Formula & System & Theory & Remark & 0 K thermochemical threshold energy [eV] \\
\hline
La–Cl bond scission on electron attachment to gas-phase LaCl giving La⁻ and neutral Cl & - & r2SCAN-D4//ωB97X-D3(BJ) & not checked against measurements; a ground state's spin is unsure; an atom's spin-orbit lowering may be too small & 4.70 \\
gas-phase dissociative ionization e⁻ + Ru(CO)4(thf) → Ru(CO)3(thf) + CO⁺ + 2 e⁻ & thf: tetrahydrofuran & ωB97M-V//ωB97X-D3(BJ) & not checked against measurements & 15.27 \\
dissociative ionization of gaseous TiF$_{2}$(OH)$_{2}$ to TiF$_{2}$(OH)⁺ + OH + 2e⁻ by electron impact & - & CCSD(T)//ωB97X-D3(BJ) & not checked against measurements & 13.26 \\
gas-phase ion-pair formation e⁻ + ZnEtCl → ZnEt⁺ + Cl⁻ + e⁻ & - & PBE0-D3(BJ)//ωB97X-D3(BJ) & not checked against measurements & 8.03 \\
electron-induced dipolar dissociation of gaseous SbHCl into H⁻ and SbCl⁺ & - & ωB97M-V//ωB97X-D3(BJ) & not checked against measurements & 10.11 \\
dissociative (e,2e) ionization of gas-phase ScCl$_{3}$(OH$_{2}$) to H$_{2}$O⁺ and neutral ScCl$_{3}$ & - & r2SCAN-D4//ωB97X-D3(BJ) & not checked against measurements & 13.58 \\
the gas-phase dissociative ionization e⁻ + Zr(vinyl)(OMe)3 → Zr(vinyl)(OMe)2 + OCH3⁺ (rearranged) + 2 e⁻ & - & r2SCAN-D4//ωB97X-D3(BJ) & not checked against measurements & 12.11 \\
the gas-phase dissociative electron attachment e⁻ + TiI2 → TiI⁻ + I & - & B2GP-PLYP-D3(BJ)//ωB97X-D3(BJ) & not checked against measurements & 2.43 \\